Simulation summary

DFT (PBEsol) predicts that Cr3MnS4 in P2/m (remark: not the ground state) has a magnetic moment per atom of 1.27 μB/atom.

DFT (LDA) predicts that KYS2 in R-3m (remark: doubtful: it includes the strain energy of another functional's geometry) has a formation energy of -2.04 eV atom⁻¹.

GLLB-SC gives tetragonal perovskite PbTiO3 (+3% uniaxial strain along [110], other dimensions held) (remark: doubtful) an effective mass of electrons of 1.20 m_0.

DFT (PBEsol) gives La2PbS4 in I-42d (-1.6% biaxial strain in the (110) plane) a lattice constant a of 8.693 angstrom, a unit-cell edge length c of 8.506 angstrom, a theoretical density of 6.341 g/cm^3, an average nearest-neighbor distance of 2.873 angstrom, a shortest La–X distance (X in the first shell) of 2.850 angstrom and a maximum distance from La to its first-shell neighbors of 3.193 angstrom.

DFT (LDA) gives Cr5Te8 in C2/m (-1% biaxial strain in the (001) plane) a volume per atom of 21.9 Å^3/atom.

vdW-DF-cx predicts that B4PAs2Sb in R3m has a calculated energy band gap of 0.55 eV.

GW (G0W0@PBE) gives A-La2O3 (+2% uniaxial strain along [0001]) a calculated minimum direct band gap of 5.639 eV. Measurements on La2O3 (C-form, Ia-3) find an optical gap of 5.6 eV (film, onset of strong absorption, UV absorption edge).

DFT (PBEsol) predicts that ordered Cd0.5Zn0.5F2 in Cmmm (-2% uniaxial strain along [100]) has a lattice constant a of 6.827 angstrom, a unit-cell edge length b of 6.997 angstrom, a unit-cell edge length c of 3.352 angstrom, a theoretical density of 5.265 g/cm^3, an average nearest-neighbor distance of 2.053 angstrom and a shortest F–X distance (X in the first shell) of 1.967 angstrom.

DFT (LDA) gives Sb5Sn in R32 an electronic density of states near the Fermi level (within about 0.2 eV) of 0.544 states/eV per atom.

PBE+D3(BJ) gives GaVGe2 in R3m (at 2 GPa) a volume strain εV of -2.169 %.

DFT (PBEsol) gives Sr2TiNbO6 in P4/mmm (+1.6% biaxial strain in the (110) plane) a volume per atom of 12.7 Å^3/atom.

WC gives Sr2TiRuO6 in P4/mbm (+2% biaxial strain in the (001) plane, other dimensions held) a magnetic moment per atom of 0.17 μB/atom.